Simulation summary

CdZnO2 (Pmmn) by MACE-MPA-0 (machine-learned potential) → volume 11.9 Å³ per atom